Calculated properties

Crystal  Space group  System  Method  Mean atomic volume [Å³/atom]
MnFe2CoNi  Fmm2  +2% uniaxial strain along [010]  DFT-PBEsol  10.7